DFT results

crystal; symmetry; functional; remark; highest magnetic moment on any atom [μB]; Js [T]; lowest energy among non-FM spin configurations, referenced to FM [meV per magnetic atom]
Cs2F6MnTl; #139; DFT-r2SCAN; the magnetic order is undecided; 3.27; 0.24; 0.0